First-principles data

an intermediate in the gas-phase addition of BH₃ to MoO₂Cl₂ to form MoH(O)(BH₂O)Cl₂ (spin multiplicity 1, containing both the breaking and the forming bonds) was studied in ωB97M-V//ωB97X-D3(BJ) (remark: not checked against measurements), where its enthalpy at 298 K with respect to the infinitely separated reactants equals -72.0 kJ/mol.

bare NiAl(110) following fluorine adsorption, 4.3 × 10¹⁴ cm⁻² F added (0.92 nm² surface cell) was studied in r²SCAN+rVV10 (remark: a rebuilt layer, which a real surface needn't reach), where its average Bader charge on added F atoms coordinated to 2 Al equals -0.95 e and its mean F-Al bond length for added F bonded to 2 Al equals 1.828 angstrom.

gaseous HfCp(OH)2⁺ (singlet, cation of: (cyclopentadienyl)dihydroxohafnium) was studied in ωB97X-D3(BJ), where its minimum Hf–C distance between central atom and ligand equals 2.445 angstrom, its longest center-to-ligand Hf–C distance equals 2.474 angstrom, its distance from the hafnium centre to a ligand oxygen atom equals 1.892 angstrom, its ∠(Cp_cent–Hf–O) equals 123 ° and its O–Hf–O angle equals 114 °.

Ag-substituted IrAl(110) (one Al replaced in the terminating Al/Ir plane) was studied in rev-vdW-DF2, where its Ag z-coordinate relative to the top atoms of the clean slab (positive towards vacuum) equals 0.38 angstrom, its distance of Ag from the ideal lattice position equals 0.38 angstrom, its d_min(Ag–Ir) equals 2.76 angstrom, its d_min(Ag–Al) equals 2.97 angstrom, its atoms-in-molecules (AIM) charge of silver equals 0.00 e and its largest atomic displacement in the host lattice equals 0.09 angstrom.

A Si atom (in Cl4H2NSi2; bonded to 3 Cl and Si) of the adsorbed product of the step O-Si(SiCl3)Cl2* + NH3 → O-Si(SiCl3)Cl(NH2)* + HCl (earlier: Si2Cl6 binds at O-H and loses Cl as HCl; SiCl3 = trichlorosilyl) on low-cristobalite SiO₂ (101) facet terminated by single silanols at 4.9/nm² (adsorbate coverage of 0.61 per nm²) was studied in r²SCAN ΔSCF on r²SCAN+rVV10 geometries (remark: not checked against measurements; the product may have lower forms), where its Si 2p3/2 BE shift (reference: Si attached to Si and 3 Cl in Si₂Cl₆ vapor) equals -0.41 eV, its initial-state contribution to the Si 2p3/2 core-level shift relative to Si bonded to 3 Cl and Si in gas-phase Si₂Cl₆ equals 0.09 eV and its core-hole screening contribution to the Si 2p3/2 binding energy shift with respect to Si bound to 3 Cl and another Si in gaseous Si₂Cl₆ equals -0.50 eV.

A surface Cu atom (bonded to 9 Cu, and to Ge of the adsorbate; level with the adsorbate-free surface's top heavy atom) beside intact adsorbed GeH2 on bare Cu(111) (coverage 1.14 per nm²) was studied in r²SCAN on r²SCAN+rVV10 geometries (remark: at best metastable, as a reacted form is lower), where its Bader charge on Cu in the ground state equals -0.09 e and its Bader charge on core-ionised Cu, counting the hole's positive charge equals 0.41 e.

C₂H₂ on O-precovered Mo(110) (10.7 O/nm²) (surface cell area 1.12 nm²) was studied in optB88-vdW//rev-vdW-DF2 (remark: the same calculation in rev-vdW-DF2 missed its lab check on clean surfaces; the layer has a lower arrangement that the search missed), where its surface binding energy of the adsorbate, E_b (negative if bound) equals -3.27 eV and its ΔE_ads relative to the clean surface (positive = weaker adsorption) equals 0.71 eV.

Al,Sc-codoped polar orthorhombic (Pca2_1) HfO₂ with Al on 6.25% and Sc on 6.25% of the cation sites and compensating vacancies on 3.12% of the O sites (zero stress, single Hf₂₈Al₂Sc₂O₆₂ SQS, single domain, axis 1 ∥ long axis, axis 3 ∥ P (fluorite reference)) was studied in DFT-PBEsol (remark: not checked against measurements; functionals disagree widely), where its piezoelectric stress constant e33 equals 0.59 C/m².

Within ωB97M-V//ωB97X-D3(BJ), O⁻ production by DEA to gas-phase NbO(NH₂)₃ with Nb(NH₂)₃ as the neutral fragment (remark: not checked against measurements; a structure keeps a stray imaginary mode) is found to have a reaction threshold energy from thermochemistry at 0 K of 6.35 eV.

Within r²SCAN+rVV10, the band of the twist of SiH2 bonded to I and N (mixed with the bend of NH bonded to two Si; skeletal bend at SiH2 bonded to I and N; one mode per cell) at the reacting site after the step N-H* + SiH2I2 → N-SiH2I* + HI on β-Si₃N₄(0001) with 6.0 NH₂/nm² and 6.0 NH/nm² (cell area 1.5 nm²) (remark: not checked against measurements; the product may have lower forms) is found to have an infrared band strength per cell for out-of-plane polarisation of 30 km/mol.

C at the Mg position in rock-salt MgO (q = -2, spin moment 2 μB, C relaxed off-site into an interstitial-vacancy-like configuration, defect density 1e20 cm⁻³, without phonon-carrier scattering) was studied in PBEsol (partly with r²SCAN force constants) + T-matrix and Boltzmann transport (remark: the same calculation in r2SCAN missed its lab check on dopants that give free carriers; the defect's scattering is probably a little low; leaves out scattering by the defect's spin or reorientation), where its avg. phonon-defect scattering rate (ΔIFC only, f = 2 THz) equals 110 ns⁻¹, its avg. phonon-defect scattering rate (ΔIFC only, f = 3 THz) equals 330 ns⁻¹, its avg. phonon-defect scattering rate (ΔIFC only, f = 4 THz) equals 150 ns⁻¹, its avg. phonon-defect scattering rate (ΔIFC only, f = 6 THz) equals 280 ns⁻¹, its avg. phonon-defect scattering rate (ΔIFC only, f = 8 THz) equals 230 ns⁻¹ and its avg. phonon-defect scattering rate (ΔIFC only, f = 12 THz) equals 270 ns⁻¹.

Within HSE06 on r²SCAN+rVV10 geometries, a freestanding ZrO₂ membrane with (001) faces and 6 cation layers, derived from the polar oIII polymorph (Pca2_1) (polar axis c, in-plane lattice relaxed, with areas as cut, with 1 × (OH⁻ added on the positive face and H⁺ added on the negative face) per 27 Å² cell) (remark: not checked against measurements) is found to have a surface energy per unit area (mean of both faces, relative to the crystal and free H2O at 0 K) of 1.13 J m-2, an E_rel w.r.t. monoclinic P21/c bulk and H₂O(g) at 0 K of 376.9 meV per cation and a bulk energy of the parent phase with respect to monoclinic P21/c bulk of 62.7 meV per cation.

Within RPBE//r²SCAN+rVV10, the etch step (*Ge)(*Si)SiF2 + H(g) → (*Si)SiHF2 + *Ge• (H• breaking the Si-Ge back bond, from the Si side; once the site has reacted with 1 F2) on Si₀.₅Ge₀.₅(100)-2×1 capped with one F per dimer atom (Si site starting with two Si–F bonds (1.59, 1.59 Å), one Si–Si bond (2.34 Å) and one Si–Ge bond (2.38 Å), 1.22 nm² periodic cell) (remark: not checked against measurements; its electronic state is in doubt; one random arrangement of the alloy) is found to have a reaction energy ΔE_r from the isolated reactants to the product of -1.34 eV.

Interstitial H in cubic Y2O3 (Ia-3) (charge +1, C1 symmetry, local vibrational mode: the highest of 3, mainly a stretch of O-H) was studied in DFT-r2SCAN (remark: rough, as the stretch pulls hard on its neighbours), where its mode frequency (harmonic) equals 3273 cm⁻¹, its wavenumber ν̃ in the harmonic approximation for ²H on the defect's H site equals 2385 cm⁻¹ and its harmonic frequency ω with an O atom 0.99 Å away from the defect's H labeled as ¹⁸O instead of ¹⁶O equals 3262 cm⁻¹.

O_i defect in amorphous In-Ga-Zn oxide, cation ratio In:Ga:Zn = 1:1:2 (at a site where it rests at charge 0 as a peroxide ion, with O bonded to Ga at 1.90 Å, In at 2.47 Å, and O bonded to Ga at 1.89 Å, Zn at 2.03 Å) was studied in HSE06 (relaxed in HSE06) (remark: a learned potential made the glass; not checked against measurements, and a related check on crystals missed; one site in one model; a lower form of another sort isn't counted), where its (−/0) CTL below the CBM equals -0.02 eV and its (−/0) CTL above the VBM equals 2.62 eV.

the transition state of the gas-phase abstraction Ru(CH2CHCHCH2)(PhEt) + CH3 → Ru(cyclo[C(CH2CH2)CHCHCHCHCH])(CH2CHCHCH2) + CH4 (doublet path; PhEt: ethylbenzene) was studied in ωB97X-D3(BJ), where its breaking carbon–hydrogen bond distance equals 1.33 angstrom, its Mayer bond index of the breaking C···H bond equals 0.53, its r_C–H (forming bond) equals 1.37 angstrom and its Mayer bond index for the forming C-H bond equals 0.54.

An O atom (bonded to 2 Ga and 1 Zn; 3.15 Å from the defect) at interstitial H (charge +1; as a hydroxyl; nearest metals Ga at 2.4 Å, Ga at 2.4 Å, Ga at 2.7 Å, Ga at 2.8 Å and Ga at 3.2 Å) in amorphous In-Ga-Zn oxide (In:Ga:Zn = 1:2:1) was studied in DFT-r2SCAN (remark: such values missed their lab check; a learned potential made the glass; includes a lasting rearrangement of the glass), where its ¹⁷O quadrupole coupling constant (C_Q) equals 2.95 MHz and its quadrupole asymmetry parameter η equals 0.86.

the gas-phase ion-pair formation e⁻ + ZnMe(OMe) → Zn(OMe)⁻ + CH3⁺ + e⁻ was studied in r²SCAN-D4//ωB97X-D3(BJ) (remark: not checked against measurements), where its reaction threshold energy from thermochemistry at 0 K equals 11.56 eV.

Within r²SCAN + transition-state theory with a kT/h prefactor, a near-interface N dangling bond back-bonded to three Ga for SiO₂ on polar GaN faces (1.0 Å into the GaN from interface 2, the N face, (000-1), of GaN against SiO2, total charge 0, reaction: N• + H2 → N-H + H) (remark: one path at one site in one model; the reactants have a lower arrangement; not checked against measurements) is found to have a base-10 logarithm of the zero-point-corrected forward rate in s⁻¹ at 125 °C of 9.2 and a base-10 logarithm of the zero-point-corrected forward rate in s⁻¹ at 400 °C of 11.0.

Within ωB97X-D3(BJ), gaseous BH(NEtMe)⁺ (singlet, cation of: (ethylmethylamido)hydridoboron) is found to have a q_Hirshfeld(B) of 0.46 e, a Hirshfeld (stockholder) charge of the terminal H directly attached to the central B of 0.06 e and a stockholder (Hirshfeld) charge on the ethyl(methyl)amido ligand of 0.49 e.

Within r²SCAN-D4/SMD//B3LYP-D4, the aqueous reaction CH3C(O)OOH + H16Si10 (SMILES [SiH2]1[SiH]2[SiH2][SiH]3[SiH2][SiH]1[SiH2][SiH]([SiH2]2)[SiH2]3) → CH3COOH + H16OSi10 (SMILES O1[SiH2][SiH]2[SiH2][SiH]3[SiH2][SiH]1[SiH2][SiH]([SiH2]2)[SiH2]3) (non-ionized species at 1 mol·L⁻¹ in pure water, solvent not modeled explicitly) (remark: checked against only a few measurements) is found to have a reaction Gibbs energy Δ_rG at 25 °C of -446.8 kJ/mol.

the gas-phase dissociative electron attachment e⁻ + TeMe(CF3) → Te(CF3) + CH3⁻ was studied in PBE0-D3(BJ)//ωB97X-D3(BJ) (remark: not checked against measurements), where its reaction threshold energy from thermochemistry at 0 K equals 2.40 eV.

Within LAK on r²SCAN geometries, Si-doped InAs (F-43m, 5.6×10²⁰ cm⁻³, 3.12% of In sites substituted) (non-SOC calculation, ordered array of charge-neutral dopants, undoped r2SCAN+rVV10 cell parameters) (remark: not checked against measurements; the sampled k-points may miss some valleys) is found to have a Fermi level position above the CBM (pristine host, same electron density, compensating jellium) of 1.182 eV.

Within r²SCAN+rVV10, polar HfO₂ (Pca2_1, No. 29) with 12.5% overall cation-site Al occupancy built up by successively filling adjacent cation layers parallel to the bc plane and 3.12% of the O positions left empty to compensate (shift-across path via Pbcm (O crosses the cation planes), homogeneous reversal, Hf₂₈Al₄O₆₂ cell, zero stress) is found to have an average displacement of the anions with respect to the cations of 0.869 angstrom and a mean effective charge of an anion over its switching displacement of -2.01 e.